formula	space group	method	calculated bandgap [eV]
Al2 Mo4 Ta1 W1	R-3m	r2SCAN	0.0